Simulation summary

* K3AuSn4 [No. 59]: r²SCAN+rVV10 average volume per atom 35.1 Å3/atom
* Ga3Sb2HTe [No. 36]: r²SCAN+D4 average volume per atom 26.9 Å3/atom
* K4Li3Be3(BF4)F12 [No. 218]: r²SCAN+rVV10 average volume per atom 14.5 Å3/atom
* KNaB2O4 [No. 5]: r²SCAN average volume per atom 12.5 Å3/atom